Formula & Space group & Theory & Minimum nearest-neighbour distance for Sn [Å] \\
\hline
SnSi2 & C2/m & PBE & 2.597 \\
K2SnCl6 & P2_1/c & PBEsol & 2.441 \\